Computed values

Crystal  Symmetry  System  Functional  Remark  Average defect scattering rate of 1.5 THz phonons from mass contrast alone [ns⁻¹]  Average defect scattering rate of 2 THz phonons from mass contrast alone [ns⁻¹]  Average defect scattering rate of 3 THz phonons from mass contrast alone [ns⁻¹]  Average defect scattering rate of 4 THz phonons from mass contrast alone [ns⁻¹]
wurtzite zinc monoxide  P63mc, hexagonal  Pd_Zn defect, charge state +1, 3 unpaired electrons, free-carrier scattering neglected, defect concentration 1 × 10²⁰ cm⁻³  r2SCAN + T-matrix and Boltzmann transport  this method missed its lab check on dopants that give free carriers; leaves out scattering by the defect's spin or reorientation  0.51  2.5  17  13